Computed values

When MgAg₂Au₈ [C2/m, monoclinic] is calculated with DFT-r2SCAN, the unscreened plasma energy of free electrons is 7.11 eV, the least unscreened plasma energy over polarisations is 6.74 eV, the plasmonic quality −ε1/ε2 at 633 nm is 3.6, the sunlight absorbed by an opaque piece is 20 %, the daylight through a 10 nm film is 55 % and the width of hyperbolic range is 0.00 eV.
When Ti₂NbMn [P4/mmm, tetragonal] is calculated with DFT-r2SCAN, the formation energy is -0.03 eV per atom.